{"formula": "Lu3V7SbSiO24", "sg": "P1, no. 1", "xc": "HSE06", "heat of formation [eV atom⁻¹]": -2.6}